| formula | case | functional | remark | static dielectric tensor component ε11 = ε22 at constant strain (3 ∥ c) | κ33 (static, fixed strain) |
|---|---|---|---|---|---|
| wurtzite AlN with 12.5% Zn and 4.17% Mo on the cation sublattice | zero stress, one Al40Zn6Mo2N48 special quasirandom structure (SQS) | LDA | the gap is narrow, which makes responses unsure | 9.82 | 12.54 |
| w-ZnO:Mg with Mg at 50% of cation sites | (0001) film, εxx = εyy = 0%, single SQS cell (Zn24Mg24O48) | r²SCAN+rVV10 | not checked against measurements | 6.69 | 7.76 |
| wurtzite GaN with 8.33% Ca and 8.33% Zr on the cation sublattice | (0001) film, εxx = εyy = -2%, single SQS cell (Ga40Ca4Zr4N48) | LDA | not checked against measurements | 10.46 | 12.46 |
| wurtzite AlN with 25% Zn and 12.5% Ta on the cation sublattice | zero stress, one Al30Zn12Ta6N48 special quasirandom structure (SQS) | LDA | - | 10.04 | 13.01 |